crystal; space group; case; theory; remark; result
Ca3Pt2Ni7; R-3m; -; DFT-r2SCAN; -; "density of electronic states g(E) within roughly 0.4 eV on either side of the Fermi level 0.804 states/eV per atom; spin polarization ratio near the Fermi energy -39.72 %; largest atomic spin magnetic moment 0.445 μ_B"
nickelous oxide; Fm3̄m; Zn dopant on a Ni site (Zn_Ni), 1 out of 16; DFT-r2SCAN; "not the ground state; doubtful: two programs disagree under PBEsol"; "density of electronic states g(E) within roughly 0.4 eV on either side of the Fermi level 0.016 states/eV per atom; total spin magnetic moment of the cell 30 μ_B; largest atomic spin magnetic moment 1.695 μ_B"
Ta2AlC MAX phase; P63/mmc; -; r2SCAN+rVV10; -; density of electronic states g(E) within roughly 0.4 eV on either side of the Fermi level 0.293 states/eV per atom
Ti₂TaGe; P4/mmm; Pb dopant on a Ge site (Pb_Ge), 1 out of 8; DFT-PBEsol; -; density of electronic states g(E) within roughly 0.4 eV on either side of the Fermi level 0.816 states/eV per atom
TaVAl6; P4/mmm; Ge substituting for Al (next to 8 Al and 4 V), 16.7% Ge; mBEEF; -; density of electronic states g(E) within roughly 0.4 eV on either side of the Fermi level 0.444 states/eV per atom
Zr₂Ti₂Cr₃N₇; R3m; -; optB88-vdW; -; "density of electronic states g(E) within roughly 0.4 eV on either side of the Fermi level 0.382 states/eV per atom; spin polarization ratio near the Fermi energy 4.36 %; largest atomic spin magnetic moment 2.456 μ_B"
WInO₄; P2₁/c; S dopant on an O site (S_O) (2-fold site), 1 out of 16; vdW-DF; -; density of electronic states g(E) within roughly 0.4 eV on either side of the Fermi level 0.342 states/eV per atom
Cr₄Sn; I4/m; -; OFR2; -; density of electronic states g(E) within roughly 0.4 eV on either side of the Fermi level 0.731 states/eV per atom
AmO2; Fm-3m; neutral O vacancy, 24-atom cell; mBEEF; doubtful; "density of electronic states g(E) within roughly 0.4 eV on either side of the Fermi level 0.892 states/eV per atom; spin polarization ratio near the Fermi energy 100 %"
TiMoS₄; P6̄m2; Nb dopant on a Ti site (Nb_Ti), Nb doping level: 25%; GFN1-xTB (tight binding); doubtful: it relaxed to a cell whose proportions differ from the given one's by over 8%; density of electronic states g(E) within roughly 0.4 eV on either side of the Fermi level 0.424 states/eV per atom
T2-Ta₅B₂Si; -; neutral Ta-site vacancy (V_Ta) (9-fold site), periodic cell with 32 atoms; SCAN+rVV10; -; density of electronic states g(E) within roughly 0.4 eV on either side of the Fermi level 0.352 states/eV per atom
Bi₂Sn₃As₆; Cm; In dopant on a Sn site (In_Sn) (site 1 of 3), 1 out of 9; DFT-HSE06; -; density of electronic states g(E) within roughly 0.4 eV on either side of the Fermi level 0.189 states/eV per atom
Sc₂Pt₅Ge; Pbam; -; DFT-r2SCAN; -; density of electronic states g(E) within roughly 0.4 eV on either side of the Fermi level 0.544 states/eV per atom
CaW₂B₆; Immm; Cl dopant on a B site (Cl_B) (8-fold site), 1 out of 18; DFT-HSE06; -; density of electronic states g(E) within roughly 0.4 eV on either side of the Fermi level 0.209 states/eV per atom
BaMoO₃; P6₃/mmc; -; DFT-PBEsol; -; density of electronic states g(E) within roughly 0.4 eV on either side of the Fermi level 0.360 states/eV per atom
Zr₅CuSb₃; P6₃/mcm; Fe dopant on a Cu site (Fe_Cu), 1 out of 4; DFT-HSE06; -; density of electronic states g(E) within roughly 0.4 eV on either side of the Fermi level 0.476 states/eV per atom
CaTi₂O₄; Cmcm; Mn dopant on a Ti site (Mn_Ti), 1 out of 12; DFT-PBEsol; -; "density of electronic states g(E) within roughly 0.4 eV on either side of the Fermi level 0.398 states/eV per atom; spin polarization ratio near the Fermi energy -9.75 %; total spin magnetic moment of the cell 3.255 μ_B; largest atomic spin magnetic moment 3.827 μ_B"
RhCo₃Ni₂Al₆; Fmmm; -; HISS; -; "density of electronic states g(E) within roughly 0.4 eV on either side of the Fermi level 0.193 states/eV per atom; spin polarization ratio near the Fermi energy 15.49 %; largest atomic spin magnetic moment 1.537 μ_B"
Ca₃RhZn₃; P1̄; -; HISS; -; density of electronic states g(E) within roughly 0.4 eV on either side of the Fermi level 0.469 states/eV per atom
Y₃Ni₇Ge₄; C2/m; neutral Ni-on-Ge antisite defect (Ni_Ge) (6-fold site), periodic cell with 28 atoms; DFT (LDA); -; density of electronic states g(E) within roughly 0.4 eV on either side of the Fermi level 0.726 states/eV per atom
Ca3Ru4Ga4; I-43m; -; DFT-r2SCAN; -; density of electronic states g(E) within roughly 0.4 eV on either side of the Fermi level 0.566 states/eV per atom
YNb₂Ru₃; P4/mmm; neutral Ru-on-Nb antisite defect (Ru_Nb), periodic cell with 24 atoms; DFT-PBEsol; -; density of electronic states g(E) within roughly 0.4 eV on either side of the Fermi level 0.858 states/eV per atom
Ca₃Pd₂; R3̄; neutral Pd-on-Ca antisite defect (Pd_Ca) (14-fold site), periodic cell with 30 atoms; DFT-r2SCAN; -; density of electronic states g(E) within roughly 0.4 eV on either side of the Fermi level 0.408 states/eV per atom
Nb2Ru3Ni3Al4; P1; neutral Ru-on-Ni antisite (site 2 of 3), 36-atom cell; WC; -; density of electronic states g(E) within roughly 0.4 eV on either side of the Fermi level 0.547 states/eV per atom